Computed values

rhombohedral Al4In3P3As4 in R3m; GGA-PBEsol; conduction-band effective mass 0.09 mₑ
monoclinic HgPbSe2 in Cm; rev-vdW-DF2; conduction-band effective mass 0.73 mₑ
hexagonal AlAuSe2 in P63/mmc; mBJ; conduction-band effective mass 0.19 mₑ
Ge3HfSn2O9 in P4mm, on the lattice of Ge3HfTi2O9; r²SCAN; conduction-band effective mass 0.43 mₑ
SnSi5Ge6 in Pmm2; AM05 (remark: doubtful: the gap is so narrow that the bands may be inverted); conduction-band effective mass 0.27 mₑ
cubic In2CdSe4 in Fd-3m, at the lattice parameters of CdIn2S4; GGA-PBE; conduction-band effective mass 0.07 mₑ; vs measured: unstrained In2CdSe4 (phase not stated): electron mass = 0.15 m_e (approximate, nearly independent of composition across the In2CdSe4-CdIn2Te4 alloys, thermoelectric power)
orthorhombic ZnCd2MgO4 in Amm2; GGA-PBE; conduction-band effective mass 0.12 mₑ
KLiS2 in P63/mmc; GGA-PBEsol; conduction-band effective mass 0.75 mₑ